compound	symmetry	system	functional	density of states N(E) averaged over approximately EF ± 0.2 eV [states/eV per atom]
Zr2RuGa3	P63/mmc, no. 194	(10-10) surface, 13.5 Å thin film	hybrid DFT (HSE06)	0.556